{"formula": "huntite-type neodymium iron borate", "xc": "r²SCAN+U", "G [GPa]": 56, "Young modulus [GPa]": 152}
{"formula": "Ba3Bi4", "sg": "Cmcm", "xc": "r²SCAN+rVV10", "G [GPa]": 17, "Young modulus [GPa]": 44}
{"formula": "trigonal MoCl3 (molybdenum(III) chloride)", "sg": "P-31c", "xc": "r²SCAN+U+rVV10", "G [GPa]": 11, "Young modulus [GPa]": 28}
{"formula": "monoclinic Zn16O15Se", "sg": "Cm", "xc": "DFT (r2SCAN)", "G [GPa]": 41, "Young modulus [GPa]": 112}
{"formula": "LaAuO", "sg": "P4/nmm", "xc": "r²SCAN+rVV10", "G [GPa]": 18, "Young modulus [GPa]": 51}
{"formula": "Ni2ZnSi2", "sg": "P-3m1", "xc": "DFT (r2SCAN)", "G [GPa]": 78, "Young modulus [GPa]": 202}
{"formula": "Pd3Ge", "sg": "I4/mcm", "xc": "DFT (r2SCAN)", "G [GPa]": 48, "Young modulus [GPa]": 131}
{"formula": "EuZn5", "sg": "P6/mmm", "xc": "r²SCAN+rVV10", "G [GPa]": 44, "Young modulus [GPa]": 111}
{"formula": "tetragonal Ru5TaY2B2", "sg": "P4/mbm", "xc": "DFT (r2SCAN)", "G [GPa]": 109, "Young modulus [GPa]": 280}
{"formula": "Ni3S8", "sg": "R-3", "xc": "DFT (r2SCAN)", "G [GPa]": 54, "Young modulus [GPa]": 130}
{"formula": "orthorhombic Zn5Au5Pr2", "sg": "Cmmm", "xc": "r²SCAN+rVV10", "G [GPa]": 41, "Young modulus [GPa]": 110}
{"formula": "monoclinic HfAg2Te3", "sg": "C2/m", "xc": "r²SCAN+rVV10", "G [GPa]": 19, "Young modulus [GPa]": 50}
{"formula": "Co8Cu", "sg": "I4/mmm", "xc": "DFT (r2SCAN)", "G [GPa]": 92, "Young modulus [GPa]": 240}
{"formula": "monoclinic LaSb3Se6", "sg": "P21/m", "xc": "r²SCAN+rVV10", "G [GPa]": 13, "Young modulus [GPa]": 34}
{"formula": "monoclinic RuCd31O16Te16", "sg": "C2", "xc": "DFT (r2SCAN)", "G [GPa]": 15, "Young modulus [GPa]": 41}
{"formula": "monoclinic Al3ZnSr2", "sg": "Cm", "xc": "DFT (r2SCAN)", "G [GPa]": 34, "Young modulus [GPa]": 83}
{"formula": "tetragonal LaBa4O5", "sg": "I4", "xc": "r²SCAN+rVV10", "G [GPa]": 40, "Young modulus [GPa]": 103}
{"formula": "monoclinic Ti2SrO5", "sg": "C2", "xc": "DFT (r2SCAN)", "G [GPa]": 65, "Young modulus [GPa]": 169}
{"formula": "monoclinic V3Ti4", "sg": "P21/m", "xc": "DFT (r2SCAN)", "G [GPa]": 41, "Young modulus [GPa]": 110}
{"formula": "hexagonal Cd3Au2Ca3", "sg": "P-62m", "xc": "DFT (r2SCAN)", "G [GPa]": 16, "Young modulus [GPa]": 43}
{"formula": "Ni2Mn3O8", "sg": "C2/m", "xc": "r²SCAN+U", "G [GPa]": 81, "Young modulus [GPa]": 207}
{"formula": "monoclinic HfSc2S4", "sg": "C2/m", "xc": "r²SCAN+rVV10", "G [GPa]": 58, "Young modulus [GPa]": 141}
{"formula": "trigonal Zr2HfC3", "sg": "P-3m1", "xc": "DFT (LDA)", "G [GPa]": 183, "Young modulus [GPa]": 442}
{"formula": "tetragonal MnWTa4", "sg": "P4/mmm", "xc": "DFT (r2SCAN)", "G [GPa]": 86, "Young modulus [GPa]": 229}